First-principles data

formula	space group	case	theory	remark	result
gas-phase dissociative electron attachment e⁻ + In(allyl)Me2 → InMe2⁻ + allyl	-	-	PBE0-D3(BJ)//ωB97X-D3(BJ)	not checked against measurements	thermochemical threshold at 0 K 0.80 eV
adsorbate-free Si(001)-(2x1)	-	band of the symmetric Si-H stretch of SiH2 bonded to two Ge (one mode per cell) at the reacting site after the step SiH2(g) → SiH2* (at the two atoms of one dimer (bare Ge and bare Ge)), cell area 2.4 nm²	PBEsol	the product may have lower forms	average length of the stretching bonds 1.498 Å
TaSi2	P6_222	substitutional B on the Si site at a stacking fault on the (0001) plane, 1/6[2-1-10] translation across the fault plane	r²SCAN	-	boron Bader net charge at the nearest site to the fault plane -0.82 e; nearest-neighbour distance of B at the site closest to the fault plane 2.297 Å; Bader charge of B far from the fault -0.78 e; distance between B and its closest neighboring atom, far from the fault 2.426 Å; relaxation volume far from the fault -5.5 Å³
suspended 6-cation-layer-thick TiO2 membrane cut parallel to the (112) plane of anatase (I41/amd)	-	with 4 adsorbed H2O per face in a 29 Å² surface unit cell	one-shot HSE06 on r2SCAN+rVV10 orbitals and geometries	not checked against measurements; some molecules are loosely bound and turn easily; sensitive to the arrangement of H; the k-mesh can miss a band edge	E_vac − E_VBM averaged over both surfaces 8.00 eV